Calculated properties

wurtzite GaN alloyed with Mg and Nb at 33.3% and 16.7% of the cation sites, respectively, stress-free, one quasi-random Ga24Mg16Nb8N48 cell, uniform polarization reversal through the layered hexagonal structure | DFT-r2SCAN (remark: the same calculation in r2SCAN+rVV10 missed its lab check; real films switch at far lower fields) | forward-switching intrinsic E_c, from the steepest gradient of the energy–polarization path: 14.2 MV/cm | backward-switching intrinsic E_c, from the steepest gradient of the energy–polarization path: 16.4 MV/cm
F/Si(100)-(2×1) with F-Si-Si-F dimers, etch step F2(g) → F (on a further Si) + F (on a further Si and its neighbour Si), with the surface's Si-Si parted (the first reaction of F2 near the C-Si dimer bond of (*Si)2(*SiF)CF; C in place of the reacting Si atom), 1.18 nm² cell | RPBE//r2SCAN+rVV10 (remark: r2SCAN+rVV10 missed its lab check on barriers; another bond may react more easily) | barrier height ΔE‡ above the adsorbed pre-reaction complex: 0.05 eV | barrier height relative to the separated reactants: 0.22 eV | E_a (reverse): 5.30 eV | effective barrier (largest energy rise from an earlier to a later state along the pathway): 0.22 eV